Simulation summary

* NbTiSe4 (P2/m): optB88-vdW minimum optical phonon frequency ω_min at the Γ point (imaginary modes negative) 100.5 1/cm
* KRbSb2F8 (C2): r2SCAN minimum optical phonon frequency ω_min at the Γ point (imaginary modes negative) 43.29 1/cm, one-third of the trace of the high-frequency dielectric tensor 2.286, orientationally averaged refractive index in the long-wavelength limit 1.512
* TiNb5Al2C4 (P3m1): PET-OMAD-S (machine-learned potential) minimum optical phonon frequency ω_min at the Γ point (imaginary modes negative) 62.45 1/cm
* AlMnSi (I4/mmm), on the lattice of MnGaSi: PET-OMat-S (machine-learned potential) minimum optical phonon frequency ω_min at the Γ point (imaginary modes negative) 118.0 1/cm
* Ni2LiIO6 (R3): HSE06 minimum optical phonon frequency ω_min at the Γ point (imaginary modes negative) 172.0 1/cm
* ZnMgP (C2/m): PBEsol minimum optical phonon frequency ω_min at the Γ point (imaginary modes negative) 83.73 1/cm
* Al3BN2P2 (P3m1): HSE06 minimum optical phonon frequency ω_min at the Γ point (imaginary modes negative) 95.16 1/cm
* InCoFeTi (F-43m): LDA minimum optical phonon frequency ω_min at the Γ point (imaginary modes negative) 234.8 1/cm
* ZnBr3 (C2): HSE12 minimum optical phonon frequency ω_min at the Γ point (imaginary modes negative) 25.53 1/cm
* Ag3H2F (I4/mmm): vdW-DF minimum optical phonon frequency ω_min at the Γ point (imaginary modes negative) -197.6 1/cm
* In2O3 (P6_3/mmc): LDA minimum optical phonon frequency ω_min at the Γ point (imaginary modes negative) 67.41 1/cm
* Au2CdF8 (C2/m), on the lattice of MgAu2F8: r2SCAN+rVV10 minimum optical phonon frequency ω_min at the Γ point (imaginary modes negative) -65.17 1/cm